First-principles data

wurtzite aluminium nitride [P6_3mc, hexagonal], defect pair of Al-site Sc and Al-site Be, charge 0, spin 1/2, about C1 symmetry, nucleus: N with 4 Al at 1.89 to 1.90 Å, 2.87 Å from the atom with the most spin by DD-PBE0 on HSE06 geometries → isotropic hyperfine parameter A_iso of ¹⁴N 3.81 MHz, axial part b of the ¹⁴N hyperfine interaction (A∥ = a_iso + 2b) 2.57 MHz, CQ(¹⁴N) 0.17 MHz, Voronoi spin population of the atom 0.044 electrons